First-principles data

[RPA@r2SCAN] V3Cr4W (Im-3m): mixing enthalpy with respect to Im-3m V3W5 and Im-3m V3Cr5 = 10.32 meV atom⁻¹